Simulation summary

When RbPbCo2Cl8 (space group R-3, no. 148) is calculated with r2SCAN+U+rVV10, the minimum cobalt–chlorine bond distance d_min is 2.20 Å, the minimum lead–chlorine bond distance d_min is 2.79 Å and the minimum rubidium–chlorine bond distance d_min is 3.54 Å.

When Mn2Ni5Ge (space group Pbam, no. 55) is calculated with r²SCAN, the occupation n_4p per Ge atom is 3.3 and the DOS-weighted average of E − E_F over occupied Ge 4p states is -4.82 eV.

When GaPSe4 (space group C2221) is calculated with r2SCAN+rVV10 shifted to the HSE06 gap, the calculated excess of the optical onset over the energy gap is 0.58 eV, the E_onset (direct absorption, α = 10/μm) is 2.96 eV, the α_dir(589 nm) is 0.00 per μm and the ideal solar cell efficiency for a 0.5 μm thick absorber with direct absorption only is 9.0 %.

When C20H16Cu2N4O21V8 (space group P-1, no. 2) is calculated with r2SCAN+rVV10, the effective mass of electrons in the layer plane is 44 m0, the electron effective mass m_n* (density of states) is 10 m0, the effective density of states in the conduction band at 300 K is 7.9e+20 cm^-3, the splitting between the lowest CB and the next like-spin CB is 0.00 eV, the spin splitting between the conduction band edges is 0.34 eV and the effective hole mass is 3.2 m0.

We ran r²SCAN on Pr4Si3S12 (space group R3c) and found that its K_0 is 59 GPa.

We ran r2SCAN+rVV10 on Ba2SrPbS4 (space group Imma) and found that its effective hole mass parallel to a is 0.78 m0, its hole effective mass along the b axis is 0.86 m0 and its hole mass parallel to the c-axis is 1.2 m0.

We ran r²SCAN on Hf4C2AsTe (space group P-6m2, no. 187) and found that its ratio of absorption cross-section to particle volume for a small sphere suspended in water at wavelengths of 400 to 700 nm is 18 μm²/μm³ and its ratio of absorption cross-section to particle volume for a small sphere suspended in water at wavelengths of 700 to 1350 nm is 5.4 μm²/μm³.

We ran r2SCAN+rVV10 shifted to the HSE06 gap on PdTcBr6 (space group C2/m, no. 12) and found that its refractive index extrapolated to infinite wavelength is 2.39, its high-frequency dielectric constant is 5.71, its n at 589 nm is 2.85, its birefringence Δn at long wavelengths is 0.307, its Δn at 589 nm is 0.452 and its E_onset (direct absorption, α = 1/μm) is 2.07 eV.